Compound	Method	Total magnetic moment per atom [Bohr magnetons per atom]
libethenite-type cobalt hydroxyphosphate	r2SCAN+U+rVV10	0.00